crystal, case, theory, remark, "log₁₀ Dq (cm² s⁻¹), q = +1, at 100 °C", "log₁₀ Dq (cm² s⁻¹), q = +1, at 200 °C", "log₁₀ Dq (cm² s⁻¹), q = +1, at 300 °C", "log₁₀ Dq (cm² s⁻¹), q = +1, at 400 °C"
H interstitial defect in a low-density amorphous InGaZnO4 network (5.53 g cm⁻³), S4 (168-atom structural model), HSE06 + transition-state theory with r²SCAN prefactors, "a learned potential made the glass; the activation energy is too high, to judge by measurements; corrected for the glass's own relaxation", -18.7, -15.1, -12.8, -11.2